Calculated properties

r2SCAN on r2SCAN+rVV10 geometries predicts that a Hf atom (in Cl3Hf; bonded to 3 Cl, and to 3 O of the surface) of the adsorbed product of the step HfCl4 → HfCl3* + Cl* on bare rutile TiO2(110) (coverage 0.87 per nm²) (remark: the product may have lower forms) has a ground-state Bader charge of Hf of 2.50 e, a Bader charge on Hf in the core-hole state, including the charge of the hole of 2.57 e and a number of electrons gained by the adsorbate on core-hole formation from Bader analysis, which overestimates the charge transfer of 0.46. r2SCAN+rVV10 with HSE06 band edges gives a substitutional Re impurity at the Zn site in cubic ZnTe (under the most favourable growth conditions for the dopant, Δμ_Re = 0 eV and Δμ_Zn = -0.82 eV relative to the elemental phases) (remark: not checked against measurements) a defect formation energy at the valence band maximum (q = +2) of 2.57 eV, a defect formation energy at the valence band maximum (q = +1) of 2.67 eV, a defect formation energy at the valence band maximum (q = 0) of 3.83 eV, a defect formation energy at the valence band maximum (q = -1) of 5.68 eV, a defect formation energy at the valence band maximum (q = -2) of 7.65 eV and a defect formation energy at the valence band maximum (q = -3) of 10.33 eV. rev-vdW-DF2 predicts that CH3C(CH2)NCHC adsorbed at the Ni-terminated (100) face of δ-Ni2Si, with axes b < a < c (remark: the surface itself rearranges) has a q_ads (Bader) of -1.51 e, an adsorption-induced work function shift Δφ for a surface area of 1.05 nm² per adsorbate of -0.84 eV and a maximum harmonic vibrational wavenumber of the adsorbate of 3120 cm^-1. TASK predicts that a Ga dangling bond (backed by three N) with Si in place of the Ga near the interface of SiO2 on the polar faces of Al0.25Ga0.75N (0.6 Å into Al0.25Ga0.75N from its metal-face (0001) plane, which forms interface 1 with SiO2) (remark: one site in one model; shallow levels aren't counted; the defect moves or rebonds away from this site; its depth differs with its charge) has a stable charge state at the VBM of Al0.25Ga0.75N of 2 e and a stable charge state for the Fermi level at the Al0.25Ga0.75N conduction band minimum of -1 e. ωB97M-V/SMD//B3LYP-D4 gives the first transition state in the aqueous cleavage of the B-N bond of B(OH)2-NHBH2 (a cluster model of boron nitride) by water (helped by H3PO4) (3 further explicit waters, etchant at 1 mol/L, associative path; at this point: B-O forms) a WBI(B–N_leaving) of 0.88, a partial charge on the central B from IAO population analysis of 0.89 e, an IAO charge q(N) of the leaving atom of -0.81 e and a Wiberg bond index (WBI) for the incipient B–O bond of 0.29. r2SCAN-D4//PBE0-D3(BJ) predicts that the gas-phase reaction CoCl2(tmeda) → CoCl(tmeda) + Cl (tmeda: tetramethylethylenediamine) has a bond dissociation enthalpy at 298 K of 410.0 kJ/mol. transition-state theory on r2SCAN+rVV10 gives the reaction O-H* + Ru(EtCp)2 → O-Ru(EtCp)* + EtCpH (Ru(EtCp)2 = bis(ethylcyclopentadienyl)ruthenium) at a full inhibitor layer of trimethoxy(propyl)silane (bound by Si(nPr)(OMe)3 + H* → SiC5H13O2* + CH4O; 2.0 per nm²) on OH-terminated a-WO3 (4.1 OH/nm²) as a model for tungsten native oxide (surface cell area 1.46 nm², p = 10 Pa) (remark: not checked against measurements; a surface atom is drawn up, over an unknown barrier; no saddle was found; one patch of a glass that a learned potential made; the products lie above the transition state; with estimated vibrations) a base-10 logarithm of the per-site net rate in s⁻¹ at 150 °C, assuming no competing reactions of -32.0, a base-10 logarithm of the per-site net rate in s⁻¹ at 250 °C, assuming no competing reactions of -26.2 and a base-10 logarithm of the per-site net rate in s⁻¹ at 350 °C, assuming no competing reactions of -22.2. HSE06 ΔSCF on r2SCAN geometries gives a Ga atom (neighbours O at 1.89, 1.89, 1.99 and 2.02 Å; H at 1.71 Å; nearest metal In at 3.01 Å; 1.71 Å from the defect) at an O vacancy holding one H (charge +1; as H on metal; the missing O was bonded to 1 Ga and 2 Zn; nearest metals Ga at 1.8 Å, Zn at 2.0 Å, Zn at 2.3 Å, Zn at 2.9 Å and Zn at 3.2 Å) in non-crystalline In–Ga–Zn oxide with [In]:[Ga]:[Zn] = 5:1:3 (remark: not checked against measurements; a learned potential made the glass; without the cell's charged background, about 0.2 eV higher per unit of positive charge) a core-electron binding energy shift ΔCEBE of Ga 2p from the Ga mean in the defect-free film of 0.66 eV. PBE0-D3(BJ)//ωB97X-D3(BJ) predicts that the gas-phase dissociative ionization e⁻ + Sn(OtBu)4 → Sn(OtBu)3 + OtBu⁺ (rearranged) + 2 e⁻ (remark: not checked against measurements) has a reaction threshold energy from thermochemistry at 0 K of 9.06 eV. r2SCAN with semicore states predicts that an O atom (bonded to 2 In and 2 Ga at 2.09 to 2.25 Å) in non-crystalline In–Ga–Zn oxide with [In]:[Ga]:[Zn] = 2:2:1 (no defects, quench #7) (remark: such values missed their lab check; a learned potential made the glass) has a ¹⁷O NMR quadrupolar coupling parameter C_Q of 3.02 MHz. r2SCAN+rVV10 predicts that polar orthorhombic (Pca21) ZrO2 with Ba on 3.12% of the cation sites and compensating vacancies on 1.56% of the O sites ((111) layer biaxially strained by +1%, one Zr31BaO63 quasirandom cell, no configurational averaging) has a mean Z* of Ba of 2.85 e, a mean Z* of Zr of 5.35 e and a mean Z* of O of -2.68 e. optB88-vdW//rev-vdW-DF2 gives the P2(a) → 2 P(a) step on a NbSi2(10-12) slab with Si termination (remark: not checked against measurements; the surface itself rearranges) a reaction energy with each species adsorbed separately of -0.12 eV. r2SCAN meta-GGA gives an In atom (bonded to 5 O; 2.38 Å from the defect) at an O vacancy (charge +2; the missing O was bonded to 3 In; nearest metals In at 2.3 Å, In at 2.4 Å, In at 2.7 Å, Ga at 3.0 Å and Zn at 3.1 Å) in non-crystalline In–Ga–Zn oxide with [In]:[Ga]:[Zn] = 4:2:3 (remark: such values missed their lab check, which had only other elements; a learned potential made the glass; includes a lasting rearrangement of the glass) a ¹¹⁵In nuclear quadrupole coupling constant (C_Q) of 254 MHz and an EFG tensor asymmetry of 0.36. harmonic transition-state theory on RPBE//rev-vdW-DF2 gives the surface reaction CH2C(C)C(C)CHCHC_ads → CH2C(C)CCHCHC_ads + C_ads over Ru(0001) a 200 °C forward rate constant, log10(k/s⁻¹) of -1.7, a 300 °C forward rate constant, log10(k/s⁻¹) of 0.9, a 400 °C forward rate constant, log10(k/s⁻¹) of 2.7 and a 300 °C reverse rate constant per site at unit coverages, log10(k/s⁻¹) of 4.3. r2SCAN-D4/SMD//B3LYP-D4 gives Ge–Ge oxidation in Ge(GeH3)(OH)2–GeH3 (Ge cluster model) by ClO⁻(aq) (3 extra explicit H2O, [etchant] = 1 M, multistep oxidation pathway) (remark: this method missed its lab check) a Gibbs free energy of association of the separated reactants into the reactant complex at 25 °C of 14.4 kJ/mol, a relative Gibbs energy of TS1 (Ge-O formation, 25 °C, separated reactants taken as zero) of 38.3 kJ/mol, a G(adduct intermediate) − G(separated reactants) at 25 °C of 30.3 kJ/mol, a Gibbs energy of the second transition state relative to the separated reactants (Ge-O forms, Ge-Ge breaks and O-Cl breaks, 25 °C) of 40.5 kJ/mol and a Gibbs energy ΔG of the post-reactive complex relative to the reactants at infinite separation (25 °C) of -343.3 kJ/mol. r2SCAN+rVV10 gives a wurtzite AlN(0001) film sandwiched between two Al(111) electrodes under short-circuit boundary conditions (single-domain film of 10 cation layers, sharp interfaces, fcc Al electrodes strained to the film lattice, layer 1 at the interface P points away from) (remark: not checked against measurements; an electrode reconstructed) an average cation charge from Bader analysis in cation layer 7 of 2.40 e, an average cation charge from Bader analysis in cation layer 8 of 2.40 e, an average cation charge from Bader analysis in cation layer 9 of 2.40 e and an average cation charge from Bader analysis in cation layer 10 of 2.13 e. RPBE predicts that Zn migration by the vacancy mechanism in Al [Fm-3m] (path: the lowest for long-range travel, on Al's site, paired with a vacancy of Al) (remark: a rival form or path lies close; the same calculation in PBEsol missed its lab check) has a lowest principal component of the activation elastic dipole tensor, transition state minus the orientation average of the ground state (positive if the crystal expands) of -0.1 eV, a second-largest eigenvalue of the migration dipole tensor P_sad − ⟨Pgs⟩, ground state averaged over its orientations, positive sign for dilation of 0.4 eV and a highest principal value of the activation elastic dipole tensor (saddle point minus orientation-averaged ground state, positive for expansion) of 3.9 eV. PBEsol + a wind-force scattering model gives the hop of a single Re impurity into an adjacent W vacancy in W [Im-3m, no. 229] (jump vector (0.5, 0.5, 0.5) in fractional coordinates, jump length 2.74 Å) (remark: the same calculation in r2SCAN missed its lab check; the calculated sign isn't robust; its sign is often wrong in transition metals) a K (= Z*w·ρ, j ∥ jump direction, negative along the electron flow) of -1 μΩ·cm. r2SCAN+rVV10 gives the etch step *Ga + *NH2 + HF(g) → *Ga-F + NH3(g) (HF turning NH2 into NH3; once the site has reacted with 1 HF) on OH/H-terminated GaN(10-10) (one OH per surface Ga, one H per surface N) (0.99 nm² supercell) (remark: the saddle covers only a later part of the step) a change in zero-point energy from the adsorbed reactant to the transition state of -0.02 eV and a ZPE(TS) − ZPE(separated reactants) of 0.04 eV. transition-state theory on rev-vdW-DF2//r2SCAN+rVV10 gives the reaction O-H* + Hf(NEtMe)4 → O-Hf(NEtMe)3* + HNEtMe (with further changes of bonds; Hf(NEtMe)4 = tetrakis(ethylmethylamido)hafnium) on amorphous SiO2 with 4.1 OH/nm² (surface cell area 1.45 nm², p = 10 Pa) (remark: not checked against measurements; an upper limit; one patch of a glass that a learned potential made; other bonds change too; the slab has a lower form) an Ea for desorption of the gaseous product (Arrhenius, 250 °C) of 1.09 eV and a decadic logarithm of the rate constant for release of the gaseous product from the surface in s⁻¹ at 250 °C of 7.5. B2GP-PLYP-D3(BJ)//ωB97X-D3(BJ) gives gas-phase dissociative attachment (e + Hf(NCO)3 → NCO⁻ + Hf(NCO)2) (remark: not checked against measurements) a reaction threshold energy from thermochemistry at 0 K of 1.85 eV. PBEsol on r2SCAN geometries gives Ni migration by the vacancy mechanism in CoSi2 [Fm-3m] (on Co's site, paired with a vacancy of Co) (remark: not checked against measurements) a solute–vacancy binding enthalpy at 0 K (positive when the pair is bound) of -0.01 eV. r2SCAN meta-GGA predicts that a Ga atom (bonded to 4 O at 1.82 to 1.91 Å) in a-Ga-Zn-O (cation ratio Ga:Zn = 5:1) (no defects, quench #2) (remark: such values missed their lab check; a learned potential made the glass) has a ⁷¹Ga C_Q of -18.3 MHz and an EFG tensor asymmetry of 0.39. r2SCAN+rVV10//rev-vdW-DF2 gives adsorbed HF splitting into F* and H* on Si-terminated MnP-type RhSi(011) (cell axes ordered b < a < c) (remark: not checked against measurements) a reaction energy with each species adsorbed separately of -1.77 eV.